Simulation summary

HSE06 hybrid DFT gives Lu2Ru3Pt (R-3m) (lattice fixed to that of La2Ru3Pt) a density of states N(E) averaged over approximately EF ± 0.2 eV of 0.408 states/eV per atom.

AM05 gives SrRu2S4O2 (C2) (+2% biaxial strain in the (001) plane) a density of states N(E) averaged over approximately EF ± 0.2 eV of 0.474 states/eV per atom.

DFT-LDA predicts that L21 TaNi2Ga has a density of states N(E) averaged over approximately EF ± 0.2 eV of 0.529 states/eV per atom and an average electron speed at the Fermi level of 3.784 10⁵ m/s.

optB88-vdW predicts that SrGaSi (Pmmm) has a density of states N(E) averaged over approximately EF ± 0.2 eV of 0.390 states/eV per atom.

r2SCAN meta-GGA gives rock-salt indium phosphide (-0.5% equibiaxial strain in (110)) a density of states N(E) averaged over approximately EF ± 0.2 eV of 0.500 states/eV per atom, an average electron speed at the Fermi level of 7.065 10⁵ m/s, a strain energy of 0.530 meV per atom and an average in-plane stress (tensile positive) of -0.811 GPa.

AM05 predicts that Zn3GeN (Pm-3m) has a density of states N(E) averaged over approximately EF ± 0.2 eV of 0.427 states/eV per atom.

DFT-LDA gives SrAu2CuSn (I-4m2) a density of states N(E) averaged over approximately EF ± 0.2 eV of 0.419 states/eV per atom.

vdW-DF-cx predicts that full-Heusler TiCo2Ge (+1% equibiaxial strain in (110)) has a density of states N(E) averaged over approximately EF ± 0.2 eV of 0.674 states/eV per atom, an average electron speed at the Fermi level of 1.986 10⁵ m/s, a spin polarisation near the Fermi level of -10.64 % and a largest single-site spin moment (m_max) of 0.866 μB.

r2SCAN meta-GGA gives Nb5In (P4/mmm) (+1.2% equibiaxial strain in (001)) a density of states N(E) averaged over approximately EF ± 0.2 eV of 0.744 states/eV per atom, a strain energy of 4.104 meV per atom and an average in-plane stress (tensile positive) of 3.059 GPa.

r2SCAN meta-GGA gives PdMn7 (Fm-3m) (-2% equibiaxial strain in (001)) a density of states N(E) averaged over approximately EF ± 0.2 eV of 0.765 states/eV per atom, a spin polarisation near the Fermi level of -56.91 % and a largest single-site spin moment (m_max) of 3.854 μB.

MGGAC gives BaLaMnO4 (I4mm) a density of states N(E) averaged over approximately EF ± 0.2 eV of 0.135 states/eV per atom, a spin polarisation near the Fermi level of 100 % and a largest single-site spin moment (m_max) of 3.777 μB.

r2SCAN meta-GGA gives NiCu2In4 (R-3m) (+3% equibiaxial strain in (0001)) a density of states N(E) averaged over approximately EF ± 0.2 eV of 0.427 states/eV per atom and an average in-plane stress (tensile positive) of 3.007 GPa.